Relaxed structures from a DFT study of an O vacancy near the interface of orthorhombic HfO2(100) on amorphous Al2O3

They can include metastable forms and reference structures, such as a clean host or a free molecule. Learned potentials proposed many of the starting structures, and made any amorphous part.

A periodic cell (Al54Hf50O180, charge -2), relaxed in r2SCAN:
284
Lattice="11.2608 0 0 0.0512 11.2991 0 0 0 24.4026" pbc="T T T"
O 6.167 1.599 0.099
O 7.09 3.97 0.059
O 3.604 8.157 0.104
O 7.49 8.665 0.108
O 4.502 10.728 0.079
O 1.387 3.418 0.153
O 4.659 4.466 0.227
O 8.591 6.106 0.169
O 10.048 10.051 0.359
O 8.916 2.177 0.469
O 11.087 6.471 0.527
O 1.834 10.968 0.516
Hf 6.392 11.086 0.973
Hf 1.901 1.681 1.124
Hf 4.126 6.376 1.066
Hf 8.83 4.25 1.164
Hf 11.059 8.344 1.239
Hf 1.063 5.073 1.438
Hf 5.508 3.042 1.477
Hf 7.523 7.202 1.522
Hf 3.261 9.7 1.46
Hf 9.843 0.629 1.55
O 3.763 1.798 1.801
O 8.147 10.902 1.961
O 10.61 4 2.065
O 1.555 8.563 2.066
O 5.915 6.11 2.202
O 0.437 1.142 2.447
O 9.424 7.903 2.406
O 5.093 10.181 2.447
O 7.305 3.4 2.55
O 2.809 5.62 2.527
O 6.048 1.206 2.688
O 3.884 7.955 2.689
O 1.64 3.373 2.766
O 8.345 5.648 2.786
O 10.554 10.215 2.799
O 0.405 6.347 3.113
O 7.085 8.513 3.118
O 9.385 1.742 3.218
O 4.872 3.907 3.241
O 2.677 10.852 3.159
Hf 8.794 9.632 3.704
Hf 4.344 0.63 3.753
Hf 11.149 2.856 3.802
Hf 2.146 7.395 3.784
Hf 6.577 5.118 3.863
Hf 7.54 1.842 4.074
Hf 9.868 6.332 4.093
Hf 5.302 8.648 4.105
Hf 0.845 10.792 4.073
Hf 3.048 4.039 4.154
O 3.153 1.973 4.631
O 9.974 4.298 4.647
O 0.889 8.764 4.604
O 7.686 11.072 4.624
O 5.45 6.604 4.674
O 0.237 1.211 5.041
O 2.4 5.808 5.125
O 9.165 8.075 5.073
O 4.731 10.394 5.1
O 6.942 3.547 5.168
O 3.514 8.126 5.316
O 10.255 10.328 5.34
O 5.8 1.332 5.352
O 1.304 3.504 5.416
O 8.073 5.82 5.36
O 8.829 2.05 5.803
O 4.356 4.302 5.812
O 11.046 6.526 5.83
O 6.572 8.828 5.825
Hf 10.925 8.617 6.348
Hf 1.983 1.589 6.439
Hf 8.728 4.102 6.404
Hf 4.21 6.358 6.353
Hf 6.457 10.868 6.37
Hf 9.913 0.602 6.675
Hf 5.518 2.928 6.734
Hf 7.715 7.4 6.732
Hf 0.966 5.099 6.752
Hf 3.135 9.626 6.93
O 6.081 6.169 7.212
O 1.466 8.477 7.246
O 3.857 1.847 7.26
O 10.514 3.999 7.313
O 8.267 10.746 7.291
O 0.313 1.292 7.566
O 2.757 5.626 7.703
O 7.287 3.418 7.772
O 9.494 7.95 7.753
O 4.996 10.209 7.827
O 4.025 7.794 7.853
O 2.462 0.024 8.042
O 6.158 1.151 7.997
O 8.431 5.676 7.982
O 10.65 10.177 7.975
O 1.588 3.407 8.096
O 9.335 1.725 8.476
O 4.922 3.983 8.501
O 0.401 6.264 8.465
O 7.123 8.493 8.467
Hf 4.389 0.659 8.958
Hf 11.061 2.807 9.005
Hf 6.6 5.168 9.002
Hf 2.185 7.439 8.958
Hf 8.846 9.682 9.029
Hf 3.083 4.054 9.326
Hf 9.881 6.366 9.341
Hf 0.982 10.557 9.253
Hf 7.579 1.86 9.408
Hf 5.277 8.599 9.37
O 5.34 6.51 9.823
O 3.231 2.003 9.916
O 0.821 8.622 9.937
O 10.009 4.33 9.98
O 7.703 11.112 9.964
O 0.281 1.126 10.169
O 2.426 5.752 10.249
O 6.965 3.587 10.368
O 9.223 8.101 10.406
O 8.013 5.866 10.533
O 4.697 10.375 10.512
O 10.284 10.374 10.592
O 5.732 1.353 10.65
O 1.297 3.456 10.713
O 3.543 8.032 10.677
O 6.66 8.855 11.032
O 2.125 10.828 11.108
O 8.875 2.029 11.154
O 4.334 4.243 11.222
O 10.993 6.554 11.238
Hf 1.878 1.542 11.411
Hf 8.61 4.165 11.619
Hf 4.082 6.254 11.611
Hf 10.975 8.694 11.641
Hf 6.492 10.829 11.643
Hf 0.806 5.029 11.872
Hf 7.814 7.395 11.924
Hf 9.983 0.579 12.093
Hf 5.342 2.748 12.136
Hf 3.408 9.523 12.092
O 5.879 6.759 12.359
O 10.409 4.082 12.649
O 3.412 1.94 12.68
O 2.36 5.892 12.739
O 8.395 10.618 12.657
O 0.408 1.61 12.843
O 1.481 8.498 12.773
O 7.099 3.395 12.943
O 6.115 0.939 13.149
O 8.318 5.696 13.081
O 9.621 8.055 13.122
O 11.047 10.306 13.098
O 5.198 9.806 13.213
O 3.802 7.699 13.426
O 7.348 8.21 13.832
O 9.413 1.91 13.904
Al 10.939 2.921 13.902
O 1.372 3.833 13.883
Al 5.604 7.74 13.893
O 2.843 10.423 13.871
Al 2.097 7.144 14.019
Al 8.638 9.467 14.038
Al 2.89 2.84 14.111
O 4.405 3.751 14.106
Al 1.183 9.877 14.153
Al 7.907 2.692 14.317
O 0.311 6.334 14.455
Al 7.659 5.694 14.709
Al 10.126 7.31 14.711
Al 6.368 0.322 14.767
O 5.911 6.035 14.805
Al 4.203 9.921 14.961
Al 4.459 5.11 15.176
O 7.755 10.512 15.226
O 1.573 8.395 15.274
O 8.075 4.101 15.394
Al 0.973 4.918 15.369
O 2.755 5.786 15.353
O 9.988 9.001 15.394
O 6.964 1.797 15.453
O 2.357 2.065 15.503
O 5.233 8.48 15.485
O 10.78 3.818 15.568
O 0.759 10.937 15.605
O 8.88 6.558 15.723
O 5.056 11.29 15.774
Al 1.654 0.889 16.474
O 3.223 9.925 16.492
Al 9.349 3.956 16.633
Al 10.973 9.914 16.559
O 4.424 4.838 16.937
Al 2.214 8.618 16.92
Al 8.179 10.257 16.916
Al 6.082 8.106 16.983
Al 7.293 1.971 17.142
O 1.157 5.202 17.202
O 9.04 2.303 17.262
O 7.819 8.589 17.305
Al 2.912 5.644 17.43
O 6.615 6.425 17.428
O 9.777 10.847 17.427
Al 4.338 10.975 17.456
Al 8.525 6.85 17.631
O 7.262 0.284 17.721
O 0.468 1.39 17.719
O 3.095 7.364 17.743
O 2.79 0.658 17.83
O 0.732 9.153 17.797
O 6.42 3.192 17.887
Al 5.91 4.826 17.897
O 5.323 9.393 17.904
O 8.971 5.052 17.97
Al 10.068 1.183 18.195
O 10.289 7.146 18.22
Al 0.209 5.84 18.561
O 5.036 0.297 18.99
Al 1.64 1.104 19.137
O 3.103 5.343 19.268
Al 0.043 8.322 19.28
Al 6.871 0.112 19.436
O 1.21 6.984 19.461
Al 4.981 9.214 19.591
O 10.153 2.119 19.748
O 1.667 2.858 19.71
O 5.827 4.926 19.664
O 7.956 6.79 19.707
Al 3.049 7.226 19.731
O 10.81 4.744 19.771
O 4.974 7.471 19.845
O 3.203 9.187 19.812
Al 9.003 5.135 19.949
O 0.524 11.159 19.94
O 8.737 0.182 19.985
O 9.783 8.882 20.113
Al 3.041 3.89 20.219
O 6.772 1.626 20.349
O 4.427 2.836 20.313
O 8.082 3.699 20.301
Al 6.282 6.447 20.326
O 6.405 9.987 20.339
Al 4.426 1.086 20.43
Al 0.081 3.206 20.391
O 2.741 0.57 20.487
Al 6.244 3.374 20.477
Al 8.56 1.977 20.617
Al 10.21 10.565 20.639
Al 2.045 10.224 20.726
O 0.819 8.921 20.955
Al 8.873 7.682 21.138
O 9.277 5.976 21.566
O 3.024 7.163 21.78
O 4.98 0.309 21.947
O 2.516 4.301 21.912
O 7.709 8.698 22.025
O 0.218 2.767 22.096
O 6.393 6.239 22.061
Al 6.308 10.275 22.096
O 6.205 3.504 22.283
O 8.71 2.064 22.379
O 0.467 6.334 22.429
Al 0.281 8.091 22.398
O 2.766 10.083 22.397
O 10.268 10.561 22.385
O 5.272 8.873 22.523
Al 2.129 5.897 22.641
Al 3.575 8.537 22.789
Al 1.79 2.993 22.896
O 9.829 7.98 22.872
Al 3.634 0.155 23.107
Al 6.559 7.762 23.103
Al 10.019 5.995 23.301
O 2.731 1.619 23.372
Al 7.284 2.486 23.413
Al 10.147 2.477 23.402
Al 6.016 4.967 23.402
Al 8.809 9.568 23.399
O 7.41 10.857 23.38
O 9.999 4.221 23.772
O 0.823 8.915 23.819
Al 0.271 10.662 23.795
O 11.113 1.119 24.204
O 5.87 6.672 24.309
O 2.417 5.837 24.364

A periodic cell (Al54Hf50O180, charge -2), relaxed in r2SCAN:
284
Lattice="11.2608 0 0 0.0512 11.2991 0 0 0 24.4026" pbc="T T T"
O 4.525 10.726 0.05
O 6.138 1.639 0.102
O 7.097 3.988 0.055
O 3.615 8.188 0.111
O 7.5 8.664 0.088
O 1.427 3.394 0.196
O 4.669 4.514 0.187
O 8.59 6.103 0.156
O 10.027 10.018 0.358
O 8.893 2.158 0.47
O 11.072 6.405 0.508
O 1.717 10.858 0.499
Hf 6.367 11.111 0.952
Hf 1.965 1.496 1.129
Hf 4.117 6.419 1.053
Hf 8.827 4.245 1.161
Hf 11.044 8.274 1.18
Hf 1.081 5.006 1.43
Hf 5.521 3.127 1.48
Hf 7.512 7.193 1.496
Hf 3.173 9.763 1.513
Hf 9.841 0.606 1.572
O 3.73 2.213 1.872
O 1.517 8.451 2.022
O 8.132 10.892 1.95
O 10.582 3.954 2.062
O 5.926 6.082 2.187
O 9.424 7.897 2.399
O 0.484 1.094 2.522
O 2.826 5.593 2.512
O 5.097 10.158 2.459
O 7.332 3.401 2.574
O 5.991 1.212 2.654
O 3.886 7.918 2.705
O 8.365 5.657 2.783
O 10.519 10.219 2.835
O 1.556 3.44 2.851
O 0.397 6.305 3.127
O 7.065 8.482 3.118
O 9.367 1.709 3.235
Hf 4.072 0.633 3.35
O 4.947 3.961 3.328
O 2.605 10.378 3.492
Hf 2.122 7.396 3.745
Hf 8.754 9.606 3.683
Hf 11.103 2.849 3.793
Hf 6.6 5.141 3.869
Hf 7.474 1.817 4.068
Hf 3.078 4.03 4.083
Hf 9.872 6.348 4.077
Hf 5.269 8.693 4.08
Hf 0.766 10.762 4.146
O 3.084 1.923 4.589
O 0.805 8.691 4.629
O 7.672 11.042 4.607
O 9.969 4.305 4.665
O 5.435 6.597 4.696
O 2.407 5.798 5.104
O 9.157 8.072 5.08
O 0.186 1.237 5.152
O 6.934 3.564 5.196
O 4.653 10.422 5.157
O 3.514 8.102 5.339
O 1.294 3.51 5.424
O 8.074 5.817 5.375
O 10.264 10.314 5.414
O 5.92 1.343 5.464
O 8.834 2.03 5.821
O 6.566 8.823 5.809
O 4.284 4.258 5.879
O 11.034 6.511 5.863
Hf 1.955 1.737 6.374
Hf 8.716 4.071 6.383
Hf 4.201 6.342 6.358
Hf 10.962 8.593 6.389
Hf 6.454 10.881 6.359
Hf 9.941 0.609 6.708
Hf 5.492 2.866 6.737
Hf 0.968 5.103 6.705
Hf 7.718 7.401 6.683
Hf 3.247 9.715 6.657
O 6.04 6.207 7.247
O 3.776 1.666 7.276
O 10.529 3.953 7.316
O 1.535 8.53 7.269
O 8.27 10.778 7.31
O 0.464 1.111 7.742
O 2.736 5.645 7.703
O 7.264 3.395 7.779
O 9.481 7.925 7.751
O 5.04 10.169 7.801
O 8.416 5.644 7.974
O 3.898 7.92 7.954
O 10.61 10.15 8.008
O 6.12 1.146 8.066
O 1.607 3.378 8.06
O 9.376 1.736 8.501
O 4.899 3.948 8.522
O 0.391 6.26 8.465
O 7.147 8.467 8.463
O 2.685 10.758 8.465
Hf 4.371 0.579 9.016
Hf 11.069 2.851 9.024
Hf 6.596 5.138 8.989
Hf 2.126 7.367 8.952
Hf 8.813 9.68 9.032
Hf 3.084 4.013 9.343
Hf 9.842 6.367 9.318
Hf 0.826 10.778 9.261
Hf 7.57 1.849 9.405
Hf 5.349 8.557 9.359
O 5.336 6.502 9.816
O 3.177 1.959 9.914
O 0.935 8.762 9.897
O 10.019 4.335 9.995
O 7.689 11.115 9.97
O 2.424 5.733 10.227
O 0.18 1.191 10.303
O 6.95 3.577 10.376
O 9.255 8.092 10.391
O 8.015 5.859 10.523
O 4.716 10.311 10.495
O 3.502 8.046 10.63
O 10.264 10.386 10.594
O 5.705 1.333 10.695
O 1.298 3.465 10.712
O 6.713 8.852 11.015
O 8.836 2.03 11.178
O 4.317 4.237 11.235
O 11.052 6.587 11.19
O 2.095 10.88 11.17
Hf 1.882 1.56 11.487
Hf 8.595 4.155 11.629
Hf 4.08 6.27 11.593
Hf 11.014 8.711 11.604
Hf 6.494 10.825 11.669
Hf 0.793 5.035 11.88
Hf 7.839 7.393 11.927
Hf 9.984 0.61 12.119
Hf 3.384 9.525 12.077
Hf 5.344 2.749 12.164
O 5.883 6.768 12.336
O 3.417 1.95 12.722
O 10.403 4.082 12.652
O 2.358 5.9 12.714
O 8.397 10.633 12.656
O 1.489 8.5 12.76
O 0.416 1.614 12.911
O 7.093 3.407 12.962
O 8.32 5.693 13.082
O 9.642 8.059 13.09
O 11.052 10.304 13.08
O 6.12 0.94 13.171
O 5.191 9.8 13.18
O 3.807 7.694 13.399
O 7.358 8.222 13.809
O 9.41 1.919 13.907
Al 10.939 2.937 13.929
O 1.374 3.852 13.878
Al 5.612 7.745 13.875
O 2.846 10.417 13.867
Al 2.104 7.14 14.012
Al 8.651 9.475 14.028
Al 2.89 2.863 14.148
O 4.412 3.757 14.127
Al 1.182 9.883 14.153
Al 7.906 2.698 14.332
O 0.311 6.33 14.433
Al 7.668 5.688 14.719
Al 10.131 7.314 14.692
Al 6.374 0.329 14.79
O 5.919 6.041 14.79
Al 4.2 9.921 14.96
Al 4.461 5.13 15.182
O 7.755 10.509 15.218
O 2.755 5.798 15.331
O 1.574 8.393 15.261
O 8.096 4.1 15.407
Al 0.979 4.929 15.374
O 9.998 9.006 15.364
O 6.969 1.804 15.465
O 2.318 2.103 15.532
O 5.239 8.483 15.467
O 10.789 3.819 15.58
O 0.756 10.945 15.595
O 8.883 6.572 15.71
O 5.045 11.294 15.768
Al 1.615 0.909 16.489
O 3.222 9.915 16.486
Al 10.97 9.919 16.548
Al 9.361 3.929 16.66
O 4.418 4.85 16.938
Al 2.212 8.611 16.915
Al 8.174 10.249 16.91
Al 6.075 8.105 16.978
Al 7.296 1.972 17.155
O 1.164 5.211 17.199
O 9.04 2.287 17.306
O 7.812 8.583 17.293
O 6.615 6.419 17.414
O 9.767 10.829 17.411
Al 2.913 5.644 17.461
Al 4.32 10.975 17.453
Al 8.525 6.85 17.63
O 7.244 0.276 17.695
O 0.427 1.371 17.742
O 3.1 7.364 17.739
O 2.767 0.654 17.824
O 0.73 9.155 17.781
O 6.41 3.196 17.873
Al 5.905 4.828 17.901
O 5.315 9.393 17.898
O 8.985 5.054 17.968
O 10.29 7.149 18.204
Al 10.032 1.136 18.282
Al 0.206 5.842 18.56
O 5.032 0.315 18.969
Al 1.62 1.111 19.142
O 3.101 5.344 19.287
Al 11.297 8.326 19.263
Al 6.862 0.125 19.41
O 1.21 6.993 19.447
Al 4.987 9.208 19.591
O 1.674 2.866 19.712
O 5.825 4.924 19.664
O 7.956 6.789 19.694
O 10.178 2.154 19.789
O 10.821 4.755 19.779
Al 3.046 7.232 19.75
O 4.976 7.466 19.835
O 3.206 9.189 19.806
O 8.797 0.218 19.878
Al 9.01 5.135 19.945
O 0.515 11.157 19.94
O 9.77 8.879 20.096
Al 3.047 3.887 20.241
O 6.801 1.625 20.333
O 4.437 2.834 20.311
O 8.08 3.707 20.288
Al 6.284 6.445 20.325
O 6.423 9.997 20.311
Al 4.41 1.087 20.41
Al 0.106 3.229 20.433
O 2.732 0.569 20.478
Al 6.251 3.372 20.484
Al 8.578 2.002 20.618
Al 10.21 10.552 20.631
Al 2.043 10.22 20.723
O 0.803 8.922 20.934
Al 8.868 7.678 21.14
O 9.263 5.964 21.558
O 3.01 7.165 21.777
O 4.991 0.307 21.906
O 2.532 4.28 21.936
O 7.7 8.711 22.009
O 0.248 2.757 22.128
O 6.391 6.25 22.059
Al 6.314 10.272 22.076
O 6.223 3.509 22.281
O 8.716 2.056 22.377
O 0.463 6.294 22.401
Al 0.274 8.048 22.356
O 2.763 10.08 22.386
O 10.222 10.559 22.374
O 5.263 8.872 22.479
Al 2.131 5.884 22.65
O 9.82 7.963 22.84
Al 3.568 8.54 22.805
Al 1.815 2.975 22.954
Al 3.668 0.132 23.075
Al 6.55 7.779 23.094
Al 10.014 5.962 23.291
O 2.733 1.562 23.393
Al 7.296 2.486 23.43
Al 10.152 2.452 23.417
Al 6.022 4.98 23.396
Al 8.792 9.568 23.396
O 7.398 10.868 23.366
O 9.984 4.196 23.764
O 0.791 8.87 23.772
Al 0.221 10.621 23.783
O 11.091 1.088 24.226
O 5.885 6.701 24.314
O 2.411 5.858 24.368

A periodic cell (Al54Hf50O180, charge +2), relaxed in HSE06:
284
Lattice="11.2608 0 0 0.0512 11.2991 0 0 0 24.4026" pbc="T T T"
O 7.081 3.94 0.025
O 6.172 1.587 0.079
O 8.572 6.09 0.147
O 3.58 8.159 0.148
O 7.453 8.677 0.124
O 4.461 10.746 0.123
O 1.366 3.396 0.158
O 4.667 4.465 0.232
O 10.025 10.04 0.363
O 8.97 2.191 0.514
O 11.078 6.439 0.543
O 1.799 10.95 0.559
Hf 6.382 11.052 0.902
Hf 4.118 6.346 1.042
Hf 1.902 1.656 1.105
Hf 8.832 4.237 1.114
Hf 11.038 8.311 1.209
Hf 5.533 3.026 1.448
Hf 1.056 5.051 1.401
Hf 9.803 0.618 1.486
Hf 7.494 7.172 1.471
Hf 3.225 9.702 1.483
O 3.756 1.808 1.853
O 8.11 10.902 1.966
O 10.594 4.025 2.115
O 5.888 6.118 2.215
O 1.473 8.662 2.163
O 0.385 1.132 2.422
O 9.385 7.892 2.388
O 7.314 3.387 2.543
O 2.781 5.617 2.515
O 5.057 10.186 2.516
O 6.049 1.211 2.679
O 1.619 3.348 2.777
O 8.335 5.639 2.768
O 3.814 7.965 2.751
O 10.478 10.182 2.784
O 0.392 6.44 3.11
O 7.044 8.486 3.108
O 9.403 1.7 3.242
O 4.892 3.905 3.234
O 2.644 10.93 3.197
Hf 8.697 9.6 3.643
Hf 4.335 0.662 3.707
Hf 11.103 2.853 3.762
Hf 6.592 5.093 3.832
Hf 2.106 7.408 3.801
Hf 0.719 10.803 3.896
Hf 7.54 1.818 4.045
Hf 9.835 6.35 4.042
Hf 3.07 4.058 4.073
Hf 5.282 8.615 4.099
O 7.684 11.048 4.636
O 3.171 1.991 4.699
O 10.016 4.337 4.667
O 5.469 6.563 4.687
O 1.18 9.003 4.79
O 0.49 1.155 5.105
O 2.434 5.797 5.093
O 9.198 8.105 5.064
O 6.952 3.512 5.17
O 4.533 10.38 5.205
O 5.805 1.279 5.346
O 1.285 3.592 5.383
O 8.096 5.814 5.353
O 3.597 8.011 5.391
O 10.371 10.361 5.37
O 8.932 2.042 5.774
O 4.32 4.247 5.831
O 11.149 6.644 5.762
O 6.562 8.841 5.809
Hf 8.745 4.077 6.383
Hf 4.259 6.256 6.377
Hf 10.98 8.642 6.384
Hf 6.5 10.861 6.387
Hf 1.958 2.006 6.462
Hf 9.962 0.603 6.715
Hf 5.511 2.851 6.731
Hf 0.961 5.2 6.705
Hf 7.755 7.399 6.698
Hf 3.389 9.47 6.835
O 6.088 6.223 7.239
O 3.786 1.724 7.288
O 10.567 3.999 7.295
O 1.559 8.57 7.324
O 8.305 10.794 7.297
O 0.51 1.131 7.656
O 7.284 3.389 7.737
O 2.736 5.682 7.682
O 9.532 7.942 7.731
O 5.102 10.13 7.845
O 6.131 1.14 8.005
O 1.642 3.414 8.019
O 8.448 5.659 7.951
O 3.936 7.904 7.994
O 10.643 10.175 7.987
O 2.674 10.828 8.263
O 0.402 6.283 8.441
O 7.2 8.465 8.45
O 9.411 1.754 8.463
O 4.923 3.98 8.456
Hf 4.401 0.575 9.021
Hf 11.075 2.871 9.03
Hf 6.644 5.13 8.988
Hf 2.126 7.335 9.018
Hf 8.853 9.678 9.066
Hf 9.859 6.369 9.348
Hf 0.868 10.767 9.276
Hf 7.607 1.832 9.414
Hf 3.147 3.988 9.381
Hf 5.441 8.527 9.442
O 5.383 6.487 9.814
O 3.203 1.951 9.901
O 0.968 8.776 9.908
O 10.047 4.341 9.98
O 7.703 11.108 9.955
O 0.238 1.2 10.223
O 2.465 5.71 10.222
O 7.015 3.576 10.318
O 9.284 8.097 10.394
O 8.056 5.861 10.516
O 4.734 10.303 10.474
O 3.539 8.023 10.628
O 10.299 10.398 10.585
O 5.73 1.337 10.681
O 1.32 3.468 10.689
O 6.77 8.861 11.004
O 8.872 2.015 11.135
O 2.141 10.89 11.093
O 4.356 4.217 11.198
O 11.096 6.589 11.161
Hf 1.87 1.56 11.484
Hf 8.597 4.139 11.636
Hf 4.102 6.258 11.613
Hf 11.03 8.717 11.631
Hf 6.491 10.823 11.69
Hf 0.802 5.024 11.897
Hf 7.867 7.379 11.959
Hf 3.387 9.502 12.094
Hf 9.96 0.601 12.172
Hf 5.318 2.721 12.22
O 5.898 6.801 12.32
O 10.404 4.085 12.634
O 3.397 1.957 12.72
O 2.376 5.892 12.703
O 1.509 8.501 12.749
O 8.398 10.631 12.682
O 0.397 1.625 12.88
O 7.103 3.366 12.935
O 8.301 5.677 13.073
O 9.656 8.057 13.095
O 5.2 9.775 13.129
O 11.085 10.311 13.068
O 6.092 0.921 13.187
O 3.813 7.684 13.382
O 7.371 8.21 13.822
O 9.399 1.933 13.888
Al 10.934 2.951 13.927
O 1.365 3.854 13.864
Al 5.612 7.756 13.873
O 2.859 10.411 13.861
Al 2.113 7.127 14.019
O 4.412 3.764 14.095
Al 8.64 9.473 14.071
Al 2.88 2.876 14.153
Al 1.194 9.881 14.177
Al 7.902 2.714 14.349
O 0.325 6.336 14.41
Al 7.664 5.727 14.724
Al 10.161 7.332 14.711
Al 6.37 0.342 14.822
O 5.908 6.053 14.765
Al 4.187 9.921 14.991
Al 4.463 5.133 15.175
O 7.749 10.523 15.242
O 2.754 5.785 15.316
O 1.583 8.391 15.254
O 8.068 4.128 15.394
Al 0.975 4.939 15.376
O 10.006 9.03 15.361
O 6.955 1.825 15.481
O 2.322 2.104 15.524
O 5.238 8.499 15.454
O 10.773 3.845 15.557
O 0.767 10.947 15.606
O 8.908 6.578 15.705
O 5.036 11.292 15.778
Al 1.657 0.902 16.492
O 3.206 9.922 16.498
Al 9.344 3.982 16.634
Al 10.966 9.94 16.565
O 4.425 4.856 16.924
Al 2.197 8.61 16.922
Al 8.165 10.274 16.942
Al 6.086 8.116 16.965
Al 7.29 1.994 17.177
O 9.04 2.325 17.249
O 1.158 5.223 17.192
O 7.821 8.598 17.291
O 6.62 6.434 17.39
O 9.766 10.866 17.427
Al 2.912 5.641 17.458
Al 4.322 10.967 17.47
Al 8.523 6.862 17.638
O 7.255 0.304 17.742
O 0.47 1.386 17.73
O 3.085 7.361 17.739
O 2.789 0.659 17.842
O 0.71 9.143 17.783
O 6.41 3.202 17.934
Al 5.912 4.846 17.889
O 5.316 9.387 17.887
O 8.945 5.064 17.965
Al 10.069 1.206 18.177
O 10.281 7.137 18.235
Al 0.21 5.841 18.57
O 5.02 0.251 19.015
Al 1.635 1.094 19.155
O 3.086 5.339 19.276
Al 11.296 8.319 19.282
Al 6.862 0.098 19.458
O 1.205 6.987 19.468
O 5.81 4.948 19.649
Al 4.961 9.226 19.576
O 10.128 2.097 19.749
O 1.65 2.845 19.723
O 7.932 6.794 19.701
Al 3.04 7.236 19.728
O 10.793 4.727 19.753
O 3.187 9.188 19.817
Al 8.986 5.126 19.927
O 4.952 7.484 19.851
O 8.704 0.165 20.034
O 0.52 11.149 19.957
O 9.779 8.872 20.123
Al 3.026 3.878 20.215
O 4.413 2.827 20.286
O 8.068 3.688 20.297
Al 6.259 6.459 20.323
O 6.392 9.964 20.346
Al 4.42 1.081 20.434
O 6.745 1.619 20.363
Al 0.059 3.192 20.379
Al 6.225 3.374 20.404
O 2.735 0.565 20.517
Al 8.538 1.964 20.62
Al 10.198 10.557 20.64
Al 2.032 10.217 20.734
O 0.808 8.916 20.967
Al 8.848 7.673 21.111
O 9.265 5.978 21.547
O 3.013 7.161 21.807
O 2.5 4.28 21.919
O 4.975 0.309 21.966
O 7.704 8.691 22.038
O 0.194 2.755 22.092
O 6.372 6.253 22.062
Al 6.292 10.261 22.086
O 6.15 3.529 22.237
O 8.67 2.066 22.397
O 0.452 6.328 22.442
Al 0.263 8.084 22.395
O 2.74 10.077 22.426
O 10.247 10.523 22.393
Al 2.113 5.882 22.625
O 5.253 8.884 22.568
Al 3.553 8.531 22.808
Al 1.767 2.973 22.885
O 9.818 7.957 22.907
Al 3.62 0.145 23.097
Al 6.54 7.764 23.094
Al 7.185 2.496 23.306
Al 10.004 5.989 23.259
O 2.709 1.603 23.418
Al 10.132 2.469 23.385
Al 6.008 4.972 23.369
Al 8.804 9.545 23.376
O 7.386 10.84 23.389
O 10.003 4.218 23.774
O 0.807 8.893 23.838
Al 0.25 10.637 23.779
O 11.099 1.09 24.181
O 5.87 6.666 24.316
O 2.409 5.815 24.358
